A Pt atom (in C8H13Pt; bonded to 3 C, and to Ge of the surface) of reacted Pt(MeCp)Me3 (split into C8H13Pt (on Ge and Si) and CH3 (on Si)) on bare Si0.5Ge0.5(100), with buckled dimers (p(2×2)) (coverage 0.82 per nm²) was studied in PBEsol ΔSCF on r2SCAN+rVV10 geometries (remark: not checked against measurements; one random arrangement of the alloy; other products may be lower; less sure, as electrons probably drifted into a level that the hole pulls down; less sure for a transition metal in a compound), where its core-level Pt 4f7/2 binding-energy shift (relative to Pt bonded to 8 C in gaseous Pt(MeCp)Me3) equals -1.28 eV.